According to r2SCAN+rVV10, N<sub>2</sub>O adsorbate on the clean (0001) surface of cobalt (intact molecule, surface coverage 1.19 nm^-2) (remark: at best metastable, as a reacted form is lower in r2SCAN+rVV10) has a shortest adsorbate–surface N–Co distance of 1.87 angstrom, a shortest adsorbate–surface O–Co distance of 1.86 angstrom, a largest change in N–O bond distance upon adsorption of 0.190 angstrom and a largest-magnitude change in N-N bond length on adsorption (signed) of 0.172 angstrom.